{"formula": "Zr3Sc4O12", "sg": "P-1, No. 2", "case": "temperature: 300", "xc": "r²SCAN", "κL along the highest-κ direction at room temperature (r2SCAN, BTE) [W/m·K]": 4.63, "mean κ_lat at room temperature with no phonon–isotope scattering (r2SCAN phonon BTE) [W/m·K]": 4.05, "four-phonon scattering fraction for heat-carrying modes at room temperature from the Boltzmann transport equation with r2SCAN [%]": 15.0, "MFP below which phonons contribute 50% of κ_lat at room temperature (r²SCAN, BTE) [nm]": 27.5, "lattice thermal conductivity along the a axis at room temperature from the Boltzmann transport equation with r2SCAN [W/m·K]": 4.04, "κL along b at room temperature (r2SCAN, phonon BTE) [W/m·K]": 4.01}
{"formula": "Cs8Rb9O4", "sg": "P-3", "xc": "r2SCAN+rVV10", "ΔEf [eV per atom]": -0.64}
{"formula": "VNbBa2O6", "sg": "I4/mmm, No. 139", "xc": "r2SCAN+U", "volume per atom [Å³/atom]": 13.3}
{"formula": "ThLa3Si8", "sg": "P6/mmm, No. 191", "xc": "r²SCAN", "r2SCAN resistivity of a square wire of width 8 nm at room temperature [μΩ-cm]": 36.9}
{"formula": "Zn3Ag6Cu2Si2", "sg": "I4/mmm, No. 139", "xc": "r²SCAN", "calculated energy band gap [eV]": 0.00}
{"formula": "RuNiTaB2", "sg": "Imm2, No. 44", "case": "(110) surface, NSP calculation", "xc": "r²SCAN", "surface formation energy [J/m^2]": 2.96}
{"formula": "Nb3Ti", "sg": "Immm, No. 71", "xc": "r²SCAN", "density [g/cc]": 7.63, "E_coh per atom [eV per atom]": 5.97, "electronic density of states at the Fermi level N(EF) [per eV per atom]": 1.515}
{"formula": "Zr4O9", "sg": "P1, No. 1", "xc": "an independent-particle absorption spectrum (r2SCAN, shifted to G0W0's gap)", "calculated absorption onset relative to the band gap [eV]": 0.08, "birefringence value (Δn) at λ = 230 nm": 0.118, "optical constant n at 230 nm": 2.52}